Computed values

Task: estimate the r2SCAN result for a Sr2ZnGe2O7 melilite(110) slab (outermost layer Sr, subsurface 2 O, from the bulk band edges).
Answer: electron affinity χ 1.88 eV

Task: estimate the r2SCAN+rVV10 result for a Ca3AlSb3(100) slab in Pnma (outermost layer Sb, subsurface Ca).
Answer: computed surface band gap 0.57 eV